{"compound": "an isolated pair of neutral Li and Pt atoms", "system": "lowest electronic state found, positive if the Pt end is positive", "method": "scalar-relativistic r2SCAN", "dipole moment with the atoms 0.4 Å apart [D]": -0.90, "dipole moment with the atoms 0.45 Å apart [D]": -0.82, "dipole moment with the atoms 0.5 Å apart [D]": -0.75, "dipole moment with the atoms 0.6 Å apart [D]": -0.75, "dipole moment with the atoms 0.7 Å apart [D]": -0.99, "dipole moment with the atoms 0.8 Å apart [D]": -1.50}
{"compound": "gaseous RhH(PF3)2", "method": "ωB97X-D3(BJ)", "dipole moment [D]": 2.06}
{"compound": "gaseous MoO2H2", "method": "PBE0-D3(BJ)", "dipole moment [D]": 2.28, "highest occupied molecular orbital (HOMO) energy [eV]": -9.55, "calculated E_LUMO − E_HOMO [eV]": 5.86, "zero-point energy (ZPE) [kJ/mol]": 52.9, "standard absolute molar entropy, 298 K [J/(mol K)]": 274, "harmonic frequency of the strongest IR band [cm-1]": 1922}
{"compound": "gaseous Mg(acac)2(NH2Me)", "system": "acac: acetylacetonato", "method": "PBE0-D3(BJ)", "dipole moment [D]": 2.66, "highest occupied molecular orbital (HOMO) energy [eV]": -6.18, "calculated E_LUMO − E_HOMO [eV]": 5.43, "zero-point energy (ZPE) [kJ/mol]": 769.6, "standard absolute molar entropy, 298 K [J/(mol K)]": 647, "harmonic frequency of the strongest IR band [cm-1]": 1663}
{"compound": "Te + W system (two neutral atoms in free space)", "system": "lowest electronic state found, positive if the W end is positive", "method": "scalar-relativistic r2SCAN", "dipole moment with the atoms 0.9 Å apart [D]": -2.20, "dipole moment with the atoms 1 Å apart [D]": -1.68, "dipole moment with the atoms 1.1 Å apart [D]": -1.15, "dipole moment with the atoms 1.2 Å apart [D]": -0.82, "dipole moment with the atoms 1.3 Å apart [D]": -0.76, "dipole moment with the atoms 1.4 Å apart [D]": -1.03}
{"compound": "gaseous MoO(OC6H5)(OH)Cl2", "method": "ωB97X-D3(BJ)", "dipole moment [D]": 3.16}
{"compound": "Ca + V system (two neutral atoms in free space)", "system": "lowest electronic state found, positive if the V end is positive", "method": "scalar-relativistic r2SCAN", "dipole moment with the atoms 1.1 Å apart [D]": 0.67, "dipole moment with the atoms 1.2 Å apart [D]": 0.26, "dipole moment with the atoms 1.3 Å apart [D]": -0.27, "dipole moment with the atoms 1.4 Å apart [D]": -0.83, "dipole moment with the atoms 1.5 Å apart [D]": -3.75, "dipole moment with the atoms 1.6 Å apart [D]": -3.59}
{"compound": "B + Cu system (two neutral atoms in free space)", "system": "lowest electronic state found, positive if the Cu end is positive", "method": "scalar-relativistic r2SCAN", "dipole moment with the atoms 1.4 Å apart [D]": 1.37, "dipole moment with the atoms 1.5 Å apart [D]": 1.10, "dipole moment with the atoms 1.6 Å apart [D]": 1.27}
{"compound": "gaseous RhCp(CO)(py)", "system": "name: carbonyl(cyclopentadienyl)(pyridine)rhodium", "method": "ωB97M-V without VV10//ωB97X-D3(BJ)", "dipole moment [D]": 5.59}
{"compound": "Cl + Ar system (two neutral atoms in free space)", "system": "lowest electronic state found, positive if the Ar end is positive", "method": "scalar-relativistic r2SCAN", "dipole moment with the atoms 1.6 Å apart [D]": 1.35, "dipole moment with the atoms 1.8 Å apart [D]": 1.93, "dipole moment with the atoms 2 Å apart [D]": 1.93, "dipole moment with the atoms 2.2 Å apart [D]": 1.71, "dipole moment with the atoms 2.4 Å apart [D]": 1.38, "dipole moment with the atoms 2.6 Å apart [D]": 1.05}
{"compound": "gaseous Hf(NH2)2", "system": "name: diamidohafnium", "method": "ωB97M-V without VV10//ωB97X-D3(BJ)", "remark": "the spin-orbit correction may lower a closed shell slightly too much", "dipole moment [D]": 0.92}
{"compound": "He + Rb system (two neutral atoms in free space)", "system": "lowest electronic state found, positive if the Rb end is positive", "method": "scalar-relativistic r2SCAN", "dipole moment with the atoms 0.7 Å apart [D]": 1.62, "dipole moment with the atoms 0.8 Å apart [D]": 1.98, "dipole moment with the atoms 0.9 Å apart [D]": 2.15, "dipole moment with the atoms 1 Å apart [D]": 2.33, "dipole moment with the atoms 1.1 Å apart [D]": 2.26, "dipole moment with the atoms 1.2 Å apart [D]": 1.88}
{"compound": "gaseous Ru(CO)3", "method": "PBE0-D3(BJ)", "dipole moment [D]": 2.65, "highest occupied molecular orbital (HOMO) energy [eV]": -6.51, "calculated E_LUMO − E_HOMO [eV]": 3.43, "zero-point energy (ZPE) [kJ/mol]": 64.8, "standard absolute molar entropy, 298 K [J/(mol K)]": 365, "harmonic frequency of the strongest IR band [cm-1]": 2071}
{"compound": "Ar + Ge system (two neutral atoms in free space)", "system": "lowest electronic state found, positive if the Ge end is positive", "method": "scalar-relativistic r2SCAN", "dipole moment with the atoms 1.1 Å apart [D]": -4.41, "dipole moment with the atoms 1.2 Å apart [D]": -4.61, "dipole moment with the atoms 1.3 Å apart [D]": -4.70, "dipole moment with the atoms 1.4 Å apart [D]": -4.69, "dipole moment with the atoms 1.5 Å apart [D]": -4.57, "dipole moment with the atoms 1.6 Å apart [D]": -4.38}
{"compound": "gaseous TiMe4", "method": "PBE0-D3(BJ)", "dipole moment [D]": 0.01, "highest occupied molecular orbital (HOMO) energy [eV]": -7.53, "calculated E_LUMO − E_HOMO [eV]": 6.23, "zero-point energy (ZPE) [kJ/mol]": 356.3, "standard absolute molar entropy, 298 K [J/(mol K)]": 414, "harmonic frequency of the strongest IR band [cm-1]": 595}
{"compound": "gaseous Ba(OH)2", "method": "PBE0-D3(BJ)", "dipole moment [D]": 4.15, "highest occupied molecular orbital (HOMO) energy [eV]": -6.75, "calculated E_LUMO − E_HOMO [eV]": 5.75, "zero-point energy (ZPE) [kJ/mol]": 62.0, "standard absolute molar entropy, 298 K [J/(mol K)]": 311, "harmonic frequency of the strongest IR band [cm-1]": 384}
{"compound": "gaseous BFI2", "system": "name: fluorodiiodoborane", "method": "ωB97M-V without VV10//ωB97X-D3(BJ)", "dipole moment [D]": 0.45}
{"compound": "an isolated pair of neutral K and Lu atoms", "system": "lowest electronic state found, positive if the Lu end is positive", "method": "scalar-relativistic r2SCAN", "dipole moment with the atoms 0.7 Å apart [D]": -2.21, "dipole moment with the atoms 0.8 Å apart [D]": -1.01, "dipole moment with the atoms 0.9 Å apart [D]": 0.12, "dipole moment with the atoms 1 Å apart [D]": -0.89, "dipole moment with the atoms 1.1 Å apart [D]": -0.37, "dipole moment with the atoms 1.2 Å apart [D]": 0.04}
{"compound": "gaseous IrH2(OH)(CO)3", "method": "ωB97X-D3(BJ)", "dipole moment [D]": 2.28}
{"compound": "gaseous [BF3]2", "method": "PBE0-D3(BJ)", "dipole moment [D]": 0.00, "highest occupied molecular orbital (HOMO) energy [eV]": -12.37, "calculated E_LUMO − E_HOMO [eV]": 11.93, "zero-point energy (ZPE) [kJ/mol]": 67.1, "standard absolute molar entropy, 298 K [J/(mol K)]": 401, "harmonic frequency of the strongest IR band [cm-1]": 1462}
{"compound": "gaseous Zr(OMe)3(SMe)", "system": "name: (methanethiolato)trimethoxozirconium", "method": "ωB97M-V without VV10//ωB97X-D3(BJ)", "dipole moment [D]": 2.77}
{"compound": "gaseous LuOF", "system": "name: fluorooxolutetium", "method": "ωB97M-V without VV10//ωB97X-D3(BJ)", "dipole moment [D]": 7.96}
{"compound": "gaseous Ru(CH2CHCHCH2)(CO)2", "method": "ωB97X-D3(BJ)", "dipole moment [D]": 2.43}
{"compound": "gaseous Mo(CH2CHCH2)Cl(CO)2", "method": "ωB97X-D3(BJ)", "dipole moment [D]": 4.40}
{"compound": "gaseous Mg(OH)", "system": "name: hydroxomagnesium", "method": "ωB97M-V without VV10//ωB97X-D3(BJ)", "dipole moment [D]": 1.49}
{"compound": "gaseous MgCl(NiPr2)", "method": "PBE0-D3(BJ)", "dipole moment [D]": 2.95, "highest occupied molecular orbital (HOMO) energy [eV]": -5.77, "calculated E_LUMO − E_HOMO [eV]": 4.86, "zero-point energy (ZPE) [kJ/mol]": 510.7, "standard absolute molar entropy, 298 K [J/(mol K)]": 461, "harmonic frequency of the strongest IR band [cm-1]": 1234}
{"compound": "gaseous Ni(CO)3(PH3)", "system": "name: tricarbonyl(phosphine)nickel", "method": "ωB97M-V without VV10//ωB97X-D3(BJ)", "dipole moment [D]": 2.55}
{"compound": "gaseous Ir(NH2NH)(cod)", "system": "cod: 1,5-cyclooctadiene", "method": "ωB97X-D3(BJ)", "dipole moment [D]": 2.69}
{"compound": "gaseous Fe(CO)4", "method": "PBE0-D3(BJ)", "remark": "a ground state's spin is unsure", "dipole moment [D]": 1.11, "highest occupied molecular orbital (HOMO) energy [eV]": -6.86, "calculated E_LUMO − E_HOMO [eV]": 3.75, "zero-point energy (ZPE) [kJ/mol]": 85.5, "standard absolute molar entropy, 298 K [J/(mol K)]": 413, "harmonic frequency of the strongest IR band [cm-1]": 2106}
{"compound": "gaseous AuMe3(vtms)", "system": "vtms: vinyltrimethylsilane", "method": "PBE0-D3(BJ)", "dipole moment [D]": 2.35, "highest occupied molecular orbital (HOMO) energy [eV]": -6.45, "calculated E_LUMO − E_HOMO [eV]": 5.69, "zero-point energy (ZPE) [kJ/mol]": 698.7, "standard absolute molar entropy, 298 K [J/(mol K)]": 565, "harmonic frequency of the strongest IR band [cm-1]": 870}
{"compound": "gaseous TaF4(NH2)", "system": "name: amidotetrafluorotantalum", "method": "ωB97M-V without VV10//ωB97X-D3(BJ)", "dipole moment [D]": 2.47}
{"compound": "gaseous NbOCl3", "method": "PBE0-D3(BJ)", "electric dipole moment [D]": 1.05, "highest occupied molecular orbital energy [eV]": -9.84, "calculated frontier orbital energy gap [eV]": 6.52, "zero-point energy (ZPE) [kJ/mol]": 18.8, "S⦵ at 298 K [J/(mol K)]": 355}